Simulation summary

TaNbSe8ICl in No. 1 by r²SCAN+D3(BJ) -> mixing energy relative to Ta2Se8ICl and Nb2Se8ICl in the P1 structure -0.295 meV/atom
PdNiSn, (010) thin film, about 9 Å thick (on the ordered crystal's own axes), with Cu for the outermost Pd by DFT (PBEsol) -> work function Φ 4.49 eV
LuHCl, F_H in a sheet, 1 in 8 by SG4 (remark: doubtful) -> work function Φ 3.25 eV
InGaAs2(100) surface in No. 115, 10.4 Å film by r2SCAN meta-GGA -> specific surface energy 0.62 J/m²
InSiTe3 in No. 162, Be_In, 1 in 6 by rVV10 -> unit cell dimension a 7.132 Å, c 7.136 Å, average nearest-neighbor distance at the 6-coordinate dopant site 2.838 Å, per-atom volume change ΔV/V_0 -2.627 %
Ba2TiSnO6 in No. 38, La_Ba, 1 in 6 by HSE06 hybrid DFT -> theoretical widest band gap in the vicinity of the Fermi level 3.401 eV, theoretical occupied-unoccupied gap 0.000 eV
Ca3Ag2AuPSb2 in No. 38 by PBEsol+D3 (remark: doubtful: it includes the strain energy of another functional's geometry) -> mixing energy relative to Ca3Ag3PSb2 and Ca3Au3PSb2 in the P-62m structure -0.672 meV/atom
PdAu8, (110) thin film, about 12 Å thick ({100} on the underlying cubic axes), with Pt for the outermost Au by HSE06 hybrid DFT -> theoretical energy gap 0.00 eV
MnAu7In2Sb2 in No. 139, Sb_In^×, 24-atom cell by WC (remark: not the ground state) -> electronic density of states near the Fermi level (within about 0.4 eV) 0.429 states/eV per atom, spin polarization around the Fermi energy -13.65 %, total spin moment m_s of the cell 9.037 μB, largest local spin magnetic moment μ_spin 4.323 μB
Pu2O2S in No. 164, v_S^×, 30-atom cell, from the pure elements by DFT (PBEsol) -> formation energy 4.05 eV
WMo4Ge10 in No. 69 by r2SCAN meta-GGA -> unit cell dimension a 4.695 Å, cell parameter along the b axis 8.188 Å, c 23.48 Å
Ca2Pd3Bi in No. 166, H_i^×, 24-atom cell, from the pure elements by mBEEF (remark: doubtful: it includes the strain energy of another functional's geometry) -> formation energy -0.04 eV
MgScS2 in R-3m, (11-20) surface, 10.8 Å film by DFT (PBEsol) -> specific surface energy 1.10 J/m²
Mg3Ir2PtIn3 in No. 189, Pt_Ir^×, 27-atom cell by OFR2 -> electronic density of states near the Fermi level (within about 0.4 eV) 0.421 states/eV per atom
Bi2PoSe2 in No. 160, two-dimensional crystal, 2 layers by optB86b-vdW (remark: doubtful) -> VBM depth below vacuum 6.05 eV
Sn6SSeTe4 in P-3m1, Au substituting for Sn (next to 6 Te), 1 in 18 by DFT (PBEsol) -> theoretical occupied-unoccupied gap 0.000 eV
Sr2Pd6Sn in No. 12 by optB86b-vdW (remark: doubtful: it includes the strain energy of another functional's geometry) -> formation energy per atom -0.58 eV per atom
Rb2Se5(010) surface in No. 12, 17.0 Å film by r2SCAN meta-GGA -> EA 3.43 eV
Zr5Sn3S in No. 193, v_Sn^×, 36-atom cell, from the pure elements by HSE06 hybrid DFT (remark: doubtful: it includes the strain energy of another functional's geometry) -> formation energy 4.03 eV
HfTiS4 in P21, (100) surface, 11.6 Å film by r2SCAN meta-GGA -> VBM depth below vacuum 6.29 eV
Sc2Ti2SiGe in No. 74 by PET-OMAD-S (machine-learned potential) -> G_VRH 54.75 GPa, aggregate Young's modulus Y (VRH) 137.3 GPa, highest phonon frequency at q = 0 for the cell used in the calculation 319.3 1/cm, mixing energy relative to ScTiSi and ScTiGe in the P4/nmm structure 1.014 meV/atom, ν_VRH 0.254, polycrystalline P-wave velocity 6.098 km/s
LaLu3Te2SeS in Pm by DFT-LDA (remark: doubtful: it includes the strain energy of another functional's geometry) -> formation energy per atom -1.60 eV per atom
LiLuSeS in No. 1 by r2SCAN meta-GGA -> formation energy per atom -2.01 eV per atom
PdNiF6(11-20) surface in No. 148, 12.3 Å film by r²SCAN+rVV10 -> theoretical energy gap 0.87 eV
MnFe2Ni(100) surface in No. 139, 3.5 Å film by HSE06 hybrid DFT -> magnetic moment 2.86 μB/atom
Y3Pd2Al in P4/mmm by DFT (PBEsol) -> min. optical phonon freq. at Γ (imag. as negative) 68.56 1/cm
Ta6Mo5Co in No. 71 by r2SCAN meta-GGA -> unit cell dimension a 4.513 Å, cell parameter along the b axis 6.372 Å, c 13.54 Å, theoretical density 13.85 g/cm³, average distance from each atom to its closest neighbor 2.746 Å, mean nearest-neighbour (NN) distance of molybdenum for a coordination number of 8 2.764 Å
karrooite (MgTi2O5) in No. 63, Ga_Mg, 16.7% Ga by r²SCAN+D3(BJ)-ATM -> total spin moment m_s of the cell 1 μB, largest local spin magnetic moment μ_spin 0.088 μB
MnIr2Al3(110) surface in No. 123, 8.3 Å film by r2SCAN meta-GGA -> work function Φ 4.84 eV
PtAgCu2 in No. 139, Au_Cu, 1 in 16 by HSE06 hybrid DFT -> substitution energy 0.31 eV
Sn3SiS6 in No. 146 by rev-vdW-DF2 -> theoretical density 4.086 g/cm³, average distance from each atom to its closest neighbor 2.435 Å, unit cell dimension a 6.421 Å, c 19.69 Å, mean nearest-neighbour (NN) distance of silicon for a coordination number of 3 2.321 Å, mean nearest-neighbour (NN) distance of tin for a coordination number of 3 2.664 Å
Ta4WC2N3 in P3m1, neutral N vacancy (site 3 of 3), 40-atom cell by BEEF-vdW -> electronic density of states near the Fermi level (within about 0.4 eV) 0.377 states/eV per atom